Calculated properties

bare Ir(111), surface Ir atom (bonded to 9 Ir, and to Ru of the adsorbate; 0.1 Å above the adsorbate-free surface's top heavy atom; one of 3 alike) beside the adsorbed product of the step RuCp2 → Ru(C5H5)* + C5H5*, coverage 0.98 per nm²
functional: PBEsol ΔSCF on r2SCAN+rVV10 geometries
remark: its lab check passed, but had no case like this; the product may have lower forms
Ir 4f7/2 binding energy (referenced to the Fermi level, calibrated to one measured line): 60.53 eV
Ir 4f7/2 core-level shift with respect to the substrate line: -0.27 eV